CH3CH2CHCH2(ads) → CH3CHCHCH2(ads) + H(ads) on the Ru(10-15) surface / rev-vdW-DF2 / TS C···H distance (bond cleavage) 1.50 Å / TS imaginary mode frequency with a frozen slab (absolute value) 769 1/cm / total net Bader charge of the adsorbed species in the TS geometry -0.23 e / ZPE difference between transition state and initial state -0.11 eV